Calculated properties

aqueous ScCl₂(H₂O)-OSc(OH)₂(H₂O) + HF₂⁻ reaction (Sc–O cleavage, Sc₂O₃ cluster model), 3 further explicit waters, etchant at 1 mol/L, a path on which the metal first binds the new group | r2SCAN-D4/SMD//B3LYP-D4 (remark: this method missed its lab check; the metal has fewer neighbors than in many solids, so may react far more easily than its film; the metal may hold too few waters; ωB97M-V's barriers on metals are below measured ones; forms with a further bridge, which can be much lower, were left out) | ΔG‡(25 °C, largest rise from reactants or any earlier minimum): 47.5 kJ mol⁻¹ | log10(k_Eyring/s⁻¹) per bond at 25 °C with 1 mol/L etchant: 4.5